DFT results

Q: What does r²SCAN+rVV10 give for AsH3 adsorbed on GaN(0001), with NH2 on three in four of the top Ga atoms and NH3 on the rest (coverage 0.95 per nm², intact) (remark: the slab has an unscreened polarization field)?
A: The shortest nonbonded distance from adsorbate As to surface N is 3.29 Å and the largest change in As-H bond length on adsorption is 0.007 Å.